- Ru(0001) (clean surface), reaction SiMe3(OMe) → C4H11OSi* + H* (by C-H scission; SiMe3(OMe) = methoxytrimethylsilane), 1.01 nm² periodic slab model: r2SCAN+rVV10 (remark: not checked against measurements) reaction energy (from the separated reactants to the adsorbed products, with the surface annealed) -1.85 eV
- bare Mo(110), reaction Hf(NMe2)4 → Hf(NMe2)3* + NMe2* (Hf(NMe2)4 = tetrakis(dimethylamido)hafnium) at a full inhibitor layer of acetic acid (bound by AcOH → C2H3O* + O* + ½ H2; 3.9 per nm²), 1.54 nm² cell: rev-vdW-DF2//r2SCAN+rVV10 (remark: not checked against measurements) reaction energy (from the separated reactants to the adsorbed products) -1.16 eV